{"formula": "α-cristobalite SiO2(101) with 4.9 single silanols per nm²", "case": "band of the O-H stretch of weakly hydrogen-bonded OH bonded to Si (one mode per cell) at the reacting site after the step O-HfCl3* + H2Se → O-HfCl2(SeH)* + HCl (earlier: HfCl4 binds at O-H and loses Cl as HCl), 1.6 nm² cell", "xc": "r²SCAN+rVV10", "remark": "such values missed their lab check in r2SCAN+rVV10; the product may have lower forms; rough for a hydrogen-bonded group", "band position with Morse anharmonic correction [cm⁻¹]": 3147}